DFT results

tetragonal K2NaNbSe4 (I-42m, no. 121) | DFT-PBEsol | electron effective mass m* 0.80 m_0
rhombohedral SrPtO3 (R-3, no. 148) | r²SCAN+D3(BJ) | electron effective mass m* 3.47 m_0